First-principles data

## rhombohedral lanthanum aluminium oxide in R-3c, no. 167, missing oxygen atom next to a calcium-on-lanthanum substitution
hybrid DFT (HSE06) results
remark: a level of Ca_La–v_O may be missing
binding energy for (Ca(La)–v(O))⁺² from Ca(La)⁰ + v(O)⁺² (positive = bound): 0.20 eV
binding energy for (Ca(La)–v(O))⁺¹ from Ca(La)⁻¹ + v(O)⁺² (positive = bound): 0.43 eV
binding energy for (Ca(La)–v(O))⁰ from Ca(La)⁻¹ + v(O)⁺¹ (positive = bound): 0.15 eV
binding energy for (Ca(La)–v(O))⁻¹ from Ca(La)⁻¹ + v(O)⁰ (positive = bound): -0.07 eV